Task: estimate the RPA, on RPBE's structures result for the (001) surface of SrIr2Ge2 (I4/mmm).
Answer: adsorption energy of CO in the RPA -0.29 eV

Task: estimate the the study of a defect (r2SCAN, against HSE06's band edges) result for Mn on Ga's site in GaAl7O12 (R-3).
Answer: defect's formation energy in mid-gap, under the growth that favours it 0.35 eV